RPBE ΔSCF on r²SCAN+rVV10 geometries gives a C atom (in C3H8N; bonded to 3 H and C) of reacted Hf(NEtMe)4 (split into C9H24HfN3 (on Mo and O) and C3H8N (on Mo)) on Mo(110) with half a monolayer of O adsorbed at three-fold hollows in a (2×1) pattern (adsorbed at a surface density of 0.55 × 10¹⁴ per cm²) (remark: not checked against measurements; other products may be lower) a core-level C 1s binding-energy shift (relative to C bonded to 3 H and C in gaseous Hf(NEtMe)4, after adding the adsorbate-free surface's work function) of -0.39 eV.
PBEsol ΔSCF on r²SCAN+rVV10 geometries gives a C atom (in C3CoNO4; bonded to O and Co, and to Ir of the surface) of reacted Co(CO)3(NO) (split into C2CoNO3 (on Ir) and CO (on Ir and O)) on Ir(111), with a quarter layer of O in fcc hollows (2×2) (coverage 0.98 per nm²) (remark: its lab check passed, but had no case like this; other products may be lower) a C 1s BE (vs. EF, one-point calibration to experiment) of 285.74 eV.
r2SCAN meta-GGA gives the P-S pair (P_In–S_P) in zinc blende InP (space group No. 216) (charge +1, C3v symmetry, local vibrational mode: the 4th highest of 6 found about its light atoms, mostly of atoms other than the defect's P and S, in a phonon gap) (remark: further local modes may be missing) a mode kinetic energy fraction on the largest contributor of the 3 P neighbors 2.27 Å from the defect's P of 0.30, a proportion of the mode's vibrational kinetic energy localised on one P neighbour 2.27 Å from the P of the defect (2nd highest of 3 such neighbours) of 0.30 and a proportion of the mode's vibrational kinetic energy localized on one P neighbor 2.27 Å from the P of the defect (3rd highest of 3 such neighbors) of 0.29.
ωB97X-D3(BJ) predicts that the gas-phase protolysis GeHI3 + HI → GeI4 + H2 has a Ge–I internuclear separation for the new bond in the first-listed product of 2.47 Å, a Mayer bond order between the newly bonded Ge and I atoms in the first product of 1.08, a net atomic charge of Ge in the first product by Hirshfeld partitioning of 0.21 e, a second-product H–H separation for the newly formed bond of 0.76 Å and a Mayer bond order of the new H-H bond in the second product of 1.00.
r²SCAN-D4/SMD//B3LYP-D4 gives the aqueous cleavage of the Al-As bond of Al(OH)2(H2O)-AsH2 (a cluster model of AlAs) by water (3 further explicit waters, in pure water, hydrolysis) (remark: this method missed its lab check; includes the metal's uptake of water; the metal may hold too few waters) a relative Gibbs energy of the pre-reactive complex (25 °C, separated reactants as zero) of -22.8 kJ/mol, a relative Gibbs free energy of TS1 vs. separated reactants (Al–As cleavage, 25 °C) of 12.5 kJ/mol, a free energy of intermediate INT relative to the separated reactants, cleaved bond and no new ligand other than water on the metal, 25 °C of -9.3 kJ/mol and a relative free energy of the product complex (PC) at 25 °C, with the sum of the isolated reactants set to zero of -88.9 kJ/mol.
GGA-PBEsol gives lateral Zr transport along the coincidence interface of the (111) face of Cu with the Si-terminated (111) face of 3C-SiC (13:9 lattice match, 13.9° rotation, strains of -1.4% and -1.4% in SiC) (remark: the same calculation in r2SCAN missed its lab check; an idealized interface) an E(substitutional Zr) − E(most stable Zr state there) of 0.00 eV.
r²SCAN+rVV10 gives the reaction Zr* + 4 F* + 4 Htfac(g) → Zr vacancy + Zr(tfac)4(g) + 4 HF(g) (tfac = trifluoroacetylacetonate) at a top Zr atom (originally bonded to 6 F; already out on the surface, 6.4 Å from its lattice site) on fluorine-terminated m-ZrO2(-111) with a F surface density of 18.0 nm⁻² (rebuilt surface structure, A_cell = 1.33 nm²) (remark: this method missed its lab check on which materials etch; the surface has many rebuilt forms, and lower ones may exist; the surface is metastable, as it has a lower form) an overall reaction energy, normalized per atom removed of 2.25 eV.
HSE06 on r²SCAN geometries predicts that an In atom (bonded to 5 O; to 6 O without the defect; 2.52 Å from the defect) at an O vacancy (charge +2; the missing O was bonded to 4 In; nearest metals In at 2.5 Å, In at 2.5 Å, In at 2.5 Å, In at 2.7 Å and In at 3.5 Å) in In2O3 with an amorphous structure (remark: such values missed their lab check, which had only other elements; a learned potential made the glass) has a ¹¹⁵In NMR quadrupolar coupling parameter C_Q of -290 MHz.
r2SCAN meta-GGA predicts that the Sc-Li pair (Sc_Hf–Li_i) in baddeleyite-type HfO2 (minimum-energy configuration at every charge state) (remark: not checked against measurements) has a relaxation volume ΔV_rel of the 0 charge state of 2.5 Å³, a rate of change of formation energy with (001) in-plane biaxial tensile strain at charge 0 of -35 meV/% and a strain derivative of the defect formation energy under uniaxial tension along [100], charge state 0 of -39 meV/%.
r²SCAN+rVV10//rev-vdW-DF2 gives the reaction Hf(N(CH3)2)3(NH3)* → Hf(N(CH3)2)2(NH3)* + N(CH3)2* on Hf/N-terminated HfN(100) (remark: the same calculation in rev-vdW-DF2 missed its lab check) a forward barrier Ea,fwd, referenced to the adsorbed reactant of 0.54 eV.
r²SCAN on HSE06 geometries predicts that Mo on Ti's site in rutile TiO2 (space group P42/mnm) (charge +1, spin 1/2, about Cs symmetry, nucleus: O with 2 Ti at 1.95 to 2.01 Å and 1 Mo at 1.98 Å, 1.98 Å from the atom with the most spin, mean of 2 alike) (remark: its structure isn't quite that of the measured centre; in a test radical the isotropic part was over 25% off the all-electron value) has an a_iso(¹⁷O) of -1.86 MHz and an A_dip(¹⁷O) (A∥ = A_iso + 2A_dip) of -6.11 MHz.
r²SCAN+rVV10 predicts that an N atom (bonded to 2 C and Si, and to Ta of the surface; one of 2 alike) of intact adsorbed SiH(NMe2)3 on adsorbate-free cubic-phase TaN(100) with structural distortion (adsorbed at a surface density of 0.65 × 10¹⁴ per cm²) (remark: the thin slab distorts; the surface is metastable, as it has a lower form) has a smallest bond length d(N–C) of 1.47 Å, a distance from N to its farthest bonded C neighbor of 1.48 Å, an internuclear distance of the nitrogen-silicon bond of 1.97 Å, a d(N–Ta_surf) of 2.29 Å and a height along the surface normal, measured from the adsorbate-free slab's topmost heavy atom of 1.7 Å.
r²SCAN+rVV10 predicts that the band of the O-H stretch of hydrogen-bonded OH bonded to two Al (2 modes per cell) at the reacting site before the step O-H* + HfBr4 → O-HfBr3* + HBr on hydroxyl-covered (0001) face of alpha-Al2O3 with 15.3 bridged OH groups/nm² (1.4 nm² supercell) (remark: not checked against measurements) has a surface-normal component of the infrared intensity per cell of 0.5 km/mol.
LAK on r²SCAN geometries gives an O atom (bonded to 2 In and 1 Ga; 3.84 Å from the defect) at an O vacancy with one H 3.1 Å away (charge -1; as H on metal; the missing O was bonded to 3 Ga; the metals nearest to the vacant site are Ga at 1.6 Å, Ga at 2.3 Å, Ga at 2.6 Å, Ga at 3.0 Å and Zn at 3.2 Å) in amorphous mixed oxide of indium, gallium and zinc in the atomic proportions 1:4:1 (remark: such values missed their lab check; a learned potential made the glass; it may ionize in a larger cell; metals trap two of the electrons, and in HSE06 such forms are almost never as stable as charge +1; includes a lasting rearrangement of the glass) an electric quadrupole coupling constant C_Q of the O-17 nucleus of 5.15 MHz.
rev-vdW-DF2 predicts that interstitial hydrogen in the subsurface region of stepped Ru(10-15) (weakest-bound H at 9.9 atoms/nm² (10/cell), most stable subsurface site at depth ≤ 2.15 Å, others still adsorbed) has a largest H-induced displacement of a host atom (all H atoms in the cell combined) of 0.11 Å and a H-induced host strain energy (supercell total for all H atoms) of 0.31 eV.
HSE06 on r²SCAN geometries predicts that GaN (P63mc) at a doping level of 1.2×10²¹ cm⁻³ (2.78% substitution of Ga by Al) (periodically repeated neutral dopants, lattice constants fixed at the undoped r2SCAN values, no SOC) (remark: this method missed its lab check) has a calculated bandgap shift upon doping, measured between the host-like band edges of 0.042 eV.